First-principles data

With HSE06//r2SCAN+rVV10, we obtain for an amorphous HfO2 surface with an initial OH density of 6.7 nm⁻², after uptake of 5.0 HF nm⁻² (in-plane supercell area: 1.20 nm2) (remark: a rebuilt layer, which a real surface needn't reach; one patch of a glass that a learned potential made) a change in the vacuum level from the unmodified surface, with potentials aligned deep in the slab of 0.65 eV.

With r2SCAN+rVV10, we obtain for HF-modified AlN(0001) (8.0 HF adsorbed per nm², top Al initially 75% NH2-capped and 25% NH3-capped) (in-plane supercell area: 1.00 nm2) (remark: the polar slab has an unscreened field) a change in the vacuum level from the unmodified surface, with potentials aligned deep in the slab of 0.83 eV.

Calculations on Si(100)-(2×1), with one H on each dimer atom, after replacing 3.4 H per nm² by Cl (1.18 nm² cell) with rev-vdW-DF2//r2SCAN+rVV10 (remark: r2SCAN+rVV10 missed its lab check on level shifts) yield a change in the vacuum level from the unmodified surface, with potentials aligned deep in the slab of 0.66 eV.

With r2SCAN+rVV10, we obtain for β-Si3N4(0001) terminated by 6.0 NH2 and 6.0 NH per nm², after substitution of 2.0 NH2 per nm² by F (in-plane supercell area: 1.50 nm2) a change in the vacuum level from the unmodified surface, with potentials aligned deep in the slab of 0.55 eV.